Calculated properties

1. MgNi6Y12 (space group No. 204): DFT (r2SCAN) formation energy -0.25 eV/atom
2. spinel magnesium orthogermanate: r²SCAN+rVV10 net magnetic moment 0.00 μB/atom
3. Mn2O6Tm (space group No. 162): DFT (r2SCAN) volume 10.9 Å³/atom
4. Nd3Cu4Si4 (space group Immm): DFT (r2SCAN) volume 18.5 Å³/atom